Computed values

- WSe2 (P31m): r²SCAN+rVV10 density 8.82 g/cm³, cohesive energy 5.06 eV/atom; vs measured: WSe2 (P63/mmc): cohesive energy = 5.13 eV per atom (heats of formation); WSe2 (hexagonal, P63/mmc): density = 9 g/cm³
- NbCrYO$_7$ (P2$_1$/c, #14): r²SCAN+rVV10 energy of formation -2.74 eV/atom
- Sn$_2$GaSb (R$\bar{3}$m, #166): r²SCAN+rVV10 density 7.02 g/cm³, energy above competing phases 281 meV/atom, cohesive energy 3.01 eV/atom, states at Fermi level 0.50 per eV per atom
- Ti2CrMn (Fm-3m): r2SCAN meta-GGA largest atomic moment 2.41 μB, magnetisation 0.56 T, size of the spin polarisation at Fermi level 75 %, lead of parallel spins over the best other order 37 meV per magnetic atom
- MnCu$_3$O$_4$ (P$\bar{4}$3m, #215): r²SCAN+U net moment per magnetic atom with spins free to turn 2.00 μB
- Al$_2$PdFe (P4/mmm, #123), double counting: fixed, bands: pbesol, kelvin: 600: PBEsol+DMFT at 600 K with a fixed double counting magnetic ions' share of the states at the poorer edge of the gap by DMFT, taken as 0 if there is no gap or a wide band sets it 0.00 %
- Zr3Ta3OsSi2 (P-62m): r2SCAN meta-GGA density 10.72 g/cm³, cohesive energy 7.05 eV/atom, states at Fermi level 0.55 per eV per atom
- Sc$_3$Li$_2$P$_3$S (R3m, #160): r2SCAN meta-GGA volume 17.6 Å³/atom
- Rh32Be15Si17 (Im-3m): r2SCAN meta-GGA centre of the filled Rh d states -4.13 eV
- SiB5C (Cm): HSE06 hybrid DFT computed band gap 3.07 eV
- TiVAl4 (I41md): r2SCAN meta-GGA (remark: the magnetic order is undecided) net moment 0.00 μB/atom
- Be15AlSb5O28 (R3m): r2SCAN meta-GGA density 4.40 g/cm³, energy above competing phases 14 meV/atom, cohesive energy 5.58 eV/atom